Calculated properties

* amorphous InGaZnO4 (cooled at 3 K/ps), O atom (neighbours Ga at 1.84 Å (which has 4 O), Zn at 1.99 Å (4 O), Zn at 2.05 Å (4 O), Zn at 2.10 Å (4 O)), defect-free, quenched sample 3, 1 eV broadening, energy scale calibrated to ZnO's measured peak: r2SCAN with a full core hole (remark: not checked against measurements; a learned potential made the glass) O K-edge absorption cross section at the 1st of 3 peaks 1.30 Mb, O K-edge XAS peak cross-section (peak 2 of 3) 0.97 Mb, σ_abs at the 3rd of 3 O K-edge peaks 0.49 Mb